Within rev-vdW-DF2//r²SCAN+rVV10, the reaction [C6H4FN]H* + Hf(NMe2)4 → [C6H4FN]Hf(NMe2)3* + HNMe2 (Hf(NMe2)4 = tetrakis(dimethylamido)hafnium) at a full inhibitor layer of FC6H4NH2 (bound by FC6H4NH2 + OH* → C6H5NF* + H2O; 3.3 per nm²), less one molecule per cell, on amorphous HfO2 with 6.7 OH/nm² (1.19 nm² cell) (remark: not checked against measurements; one patch of a glass that a learned potential made) is found to have an E_TS − E(separated reactants) of 0.02 eV and an activation barrier from the adsorbed state of 0.94 eV.

H2 adsorbed on a full inhibitor layer of HCOOH (bound by HCOOH → CHO2* + ½ H2; 5.6 per nm²) on bare TiN(100) surface (1.78 nm² cell) was studied in transition-state theory on optB88-vdW//r²SCAN+rVV10 (remark: r2SCAN+rVV10 missed its lab check on layers' densities and losses), where its Arrhenius activation energy of molecular desorption at 250 °C equals 0.02 eV, its 150 °C rate constant for desorption as the intact molecule, as log10(k/s⁻¹) equals 12.5, its 250 °C rate constant for desorption as the intact molecule, as log10(k/s⁻¹) equals 12.6, its 350 °C rate constant for desorption as the intact molecule, as log10(k/s⁻¹) equals 12.6 and its 450 °C rate constant for desorption as the intact molecule, as log10(k/s⁻¹) equals 12.6.